Task: estimate the r²SCAN result for Ru1 Si2 Sr1 (space group P2_1/m).
Answer: ħω_p 3.67 eV, rms band velocity at the Fermi level 5.12 ×10⁵ m/s, ρ·λ 19.5 ×10⁻¹⁶ Ω m², plasma frequency along the direction where it is lowest 2.68 eV, max. plasma freq. 4.29 eV and electrical resistivity times electron mean free path (ρ·λ) for transport along the best axis 14.9 ×10⁻¹⁶ Ω m²

Q: What does r²SCAN give for N2 Ni1 Ti4 (space group Cmcm)?
A: The ħω_p is 3.18 eV, the rms band velocity at the Fermi level is 2.78 ×10⁵ m/s, the ρ·λ is 14.2 ×10⁻¹⁶ Ω m², the plasma frequency along the direction where it is lowest is 2.15 eV, the max. plasma freq. is 4.12 eV and the electrical resistivity times electron mean free path (ρ·λ) for transport along the best axis is 8.83 ×10⁻¹⁶ Ω m².

Q: What does r²SCAN give for Ge2 Ir1 Pd1 Sr1 (space group I-4m2)?
A: The ħω_p is 4.31 eV, the rms band velocity at the Fermi level is 4.78 ×10⁵ m/s, the ρ·λ is 13.9 ×10⁻¹⁶ Ω m², the plasma frequency along the direction where it is lowest is 3.84 eV, the max. plasma freq. is 4.53 eV and the electrical resistivity times electron mean free path (ρ·λ) for transport along the best axis is 11.9 ×10⁻¹⁶ Ω m².

Q: What does r²SCAN give for Ag1 Ca1 Cu1 (space group P-6m2)?
A: The ħω_p is 6.02 eV, the rms band velocity at the Fermi level is 9.06 ×10⁵ m/s, the ρ·λ is 12.6 ×10⁻¹⁶ Ω m², the plasma frequency along the direction where it is lowest is 4.96 eV, the max. plasma freq. is 6.49 eV and the electrical resistivity times electron mean free path (ρ·λ) for transport along the best axis is 11.0 ×10⁻¹⁶ Ω m².